Computed values

CaZn (No. 63) / DFT (PBEsol) / volume per atom: 25.3 A^3/atom